{"formula": "Pd(001) on SrO(110) (rock salt structure)", "xc": "r²SCAN+rVV10 with HSE06 band edges", "Schottky barrier height for electrons [eV]": 2.37}
{"formula": "ScB12/6H-SiC(000-1) stack", "xc": "r²SCAN with HSE06 band edges", "remark": "this method failed its lab check", "Schottky barrier height for electrons [eV]": 1.70, "Schottky barrier height for holes [eV]": 1.21}
{"formula": "V3Rh on CdZnTe2(110)", "xc": "r²SCAN with HSE06 band edges", "remark": "this method failed its lab check", "Schottky barrier height for electrons [eV]": 0.34, "Schottky barrier height for holes [eV]": 1.13}
{"formula": "CrB/AlGaAs2(001) stack", "xc": "r²SCAN with HSE06 band edges", "remark": "this method failed its lab check", "Schottky barrier height for electrons [eV]": 0.72, "Schottky barrier height for holes [eV]": 1.02}
{"formula": "Fm-3m Co2MnGe(111) on Pnma YCuS2(001)", "xc": "r²SCAN+rVV10 with HSE06 band edges", "remark": "this method failed a lab check: a barrier's change between two metals on one substrate", "Schottky barrier height for electrons [eV]": 1.44, "Schottky barrier height for holes [eV]": 1.21}
{"formula": "Hf2Si(101) (I4/mcm) contact to SrMg2Sb2(0001) (P-3m1)", "xc": "r²SCAN+rVV10 with HSE06 band edges", "remark": "this method failed a lab check: a barrier's change between two metals on one substrate", "Schottky barrier height for electrons [eV]": 0.50, "Schottky barrier height for holes [eV]": 0.79}
{"formula": "Zr3Cu4Si2/c-BN(110) stack", "xc": "r²SCAN with HSE06 band edges", "remark": "this method failed its lab check", "Schottky barrier height for electrons [eV]": 3.00, "Schottky barrier height for holes [eV]": 2.79}
{"formula": "PdGa/ZnO(0001) stack", "xc": "r²SCAN with HSE06 band edges", "remark": "this method failed its lab check", "Schottky barrier height for electrons [eV]": 0.42, "Schottky barrier height for holes [eV]": 2.08}